Crystal & Case & Theory & Remark & Total detachment energy of 4 H to free atoms at unchanged charge state +1 [eV] \\
\hline
Si vacancy with added 4 H near the interface of Si$_3$N$_4$ on Si(001) & d$_{int}$ = 1.2 Å (in Si, from interface #1) & HISS & one site in one model; the defect moves or rebonds away from this site; includes a wider rearrangement of the stack; not checked against measurements & 12.87 \\